Computed values

HSE06 gives TaNbZn6 (Pmm2) an electronic DOS in a window of about ±0.4 eV centered on the Fermi energy of 0.457 states/eV per atom and an energy relative to the composition-weighted average of TaZn3 and NbZn3 in their P-6m2 forms of 1.107 meV atom⁻¹.
r2SCAN predicts that RuCo2Cu2Al5 (Amm2) has an electronic DOS in a window of about ±0.4 eV centered on the Fermi energy of 0.339 states/eV per atom, a spin polarisation in the vicinity of the Fermi level of -20.58 %, a Voigt–Reuss–Hill shear modulus of 93.74 GPa, a Young's modulus (Voigt–Reuss–Hill average) of 235.1 GPa, a maximum atom-resolved spin moment of 1.128 μB and a Hill-averaged Poisson ratio of 0.254.
HSE06 gives a neutral platinum antisite on the molybdenum site (PtMo) in MoPt2Ag (P4/mmm) (32-atom supercell) an electronic DOS in a window of about ±0.4 eV centered on the Fermi energy of 0.436 states/eV per atom.
r2SCAN predicts that a neutral vanadium antisite on the gallium site in VCuGa2 (P4/mmm) (32-atom supercell) has an electronic DOS in a window of about ±0.4 eV centered on the Fermi energy of 0.405 states/eV per atom.
r²SCAN+SOC predicts that CoPt3Al4 (Im-3m) has an electronic DOS in a window of about ±0.4 eV centered on the Fermi energy of 0.283 states/eV per atom, a maximum atom-resolved spin moment of 1.540 μB, a maximum magnitude of the site-projected orbital moment of 0.038 μB and an energy relative to the composition-weighted average of CoAl and PtAl in their Pm-3m forms of -18.01 meV atom⁻¹.
HSE06 gives Si substituting for Ga in YPd3Ga4 (P4/mmm) (1 in 16) an electronic DOS in a window of about ±0.4 eV centered on the Fermi energy of 0.382 states/eV per atom.
HSEsol gives a bismuth-for-selenium substitution (BiSe) (site 4 of 4) in Pt3TeSSe4 (P3m1) (1 of 16 replaced) an electronic DOS in a window of about ±0.4 eV centered on the Fermi energy of 0.171 states/eV per atom.
r2SCAN gives Ge substituting for Ga in Ba3Zn4Ga2 (C2/m) (25% Ge) an electronic DOS in a window of about ±0.4 eV centered on the Fermi energy of 0.737 states/eV per atom.
PBEsol predicts that Ti4Mn3Rh (Pmmm) has an electronic DOS in a window of about ±0.4 eV centered on the Fermi energy of 0.859 states/eV per atom, a spin polarisation in the vicinity of the Fermi level of -23.63 % and a maximum atom-resolved spin moment of 0.513 μB.
r2SCAN gives a neutral aluminum interstitial (Al_i) in Sc9HfAl2 (P4/mmm) (24-atom supercell) an electronic DOS in a window of about ±0.4 eV centered on the Fermi energy of 1.151 states/eV per atom.
HISS predicts that La2FeZnC (P4/mmm) has an electronic DOS in a window of about ±0.4 eV centered on the Fermi energy of 0.421 states/eV per atom.
LDA predicts that Ta substituting for Nb in NbCo7 (Fm-3m) (1 in 4) has an electronic DOS in a window of about ±0.4 eV centered on the Fermi energy of 1.403 states/eV per atom, a spin polarisation in the vicinity of the Fermi level of -30.30 %, a M_tot per cell of 31.24 μB and a maximum atom-resolved spin moment of 1.555 μB.
HSE06 gives ZrTi2Nb3Ni9 (P1) an electronic DOS in a window of about ±0.4 eV centered on the Fermi energy of 0.638 states/eV per atom.
PBEsol gives a silver-for-copper substitution (AgCu) in LuCu6O8 (Fm-3m) (16.7% Ag substitution) an electronic DOS in a window of about ±0.4 eV centered on the Fermi energy of 0.452 states/eV per atom.
LDA gives Hf substituting for Zr in Y4ZrSi3 (P-31m) (1 in 4) an electronic DOS in a window of about ±0.4 eV centered on the Fermi energy of 0.795 states/eV per atom.
HISS predicts that In3PSb2 (P-3m1) has an electronic DOS in a window of about ±0.4 eV centered on the Fermi energy of 0.396 states/eV per atom.
HISS gives an antimony-for-arsenic substitution (SbAs) in Sc3AsTe3 (P21/m) (1 of 4 replaced) an electronic DOS in a window of about ±0.4 eV centered on the Fermi energy of 0.066 states/eV per atom.
PBEsol predicts that a neutral copper monovacancy (VCu) (site 2 of 3) in Cu2O3 (Cmmm) (30-atom supercell) has an electronic DOS in a window of about ±0.4 eV centered on the Fermi energy of 0.642 states/eV per atom, a spin polarisation in the vicinity of the Fermi level of -4.98 %, a M_tot per cell of 3.647 μB and a maximum atom-resolved spin moment of 0.327 μB.
PBEsol gives InYZn (P-62m) an electronic DOS in a window of about ±0.4 eV centered on the Fermi energy of 0.468 states/eV per atom.
PBEsol gives Au substituting for Ir (next to 12 Ir) in CrIr7 (Fm-3m) (1 in 28) an electronic DOS in a window of about ±0.4 eV centered on the Fermi energy of 0.853 states/eV per atom, a spin polarisation in the vicinity of the Fermi level of 13.71 % and a maximum atom-resolved spin moment of 1.822 μB.
HSE06 predicts that TiTaNbCo9 (Amm2) has an electronic DOS in a window of about ±0.4 eV centered on the Fermi energy of 0.275 states/eV per atom.
PBEsol predicts that a copper-for-gold substitution (CuAu) in Pt3Au2 (P-3m1) (1 of 14 replaced) has an electronic DOS in a window of about ±0.4 eV centered on the Fermi energy of 0.945 states/eV per atom.
HSE06 predicts that Zr2Si (I4/mcm) has an electronic DOS in a window of about ±0.4 eV centered on the Fermi energy of 0.392 states/eV per atom.
vdW-DF2 predicts that a neutral nickel antisite on the vanadium site (Ni_V) in V6PtNi (Pm-3) (32-atom supercell) has an electronic DOS in a window of about ±0.4 eV centered on the Fermi energy of 1.260 states/eV per atom.